First-principles data

## decomposition of adsorbed Ru(PF₃)₅ to adsorbed Ru(PF₃)₄ and PF₃ over the ruthenium (0001) surface with 1.9 preadsorbed PF₃ per square nanometer, surface cell area 1.59 nm²
rev-vdW-DF2 results
remark: this method missed its lab check on clean surfaces' barriers; the saddle is mainly another motion than the bond's breaking; the clean surface's value is doubtful; further bonds break past the saddle
ETS(covered) − ETS(clean), both relative to the gas phase: -0.20 eV

## the reaction chd* → cyclo[CH2CHCHCHCHCH]* + H* on Mo(110) precovered with 10.7 F per nm², 1.12 nm² cell, chd: 1,3-cyclohexadiene
r2SCAN+rVV10//rev-vdW-DF2 results
remark: the same calculation in rev-vdW-DF2 missed its lab check on clean surfaces' barriers; the layer has a lower arrangement that the search missed; the layer rearranges into a higher form than its reference, and a lower one may exist
ETS(covered) − ETS(clean), both relative to the gas phase: 0.45 eV

## reaction Rh(acac)3* → Rh(acac)2* + acac* on Rh(111) predosed with 3.2 C₂H₅ per nm², 1.57 nm² cell, acac: acetylacetonate
RPBE//rev-vdW-DF2 results
remark: DFT didn't follow the whole path; the clean surface's value is doubtful
ETS(covered) − ETS(clean), both relative to the gas phase: 2.75 eV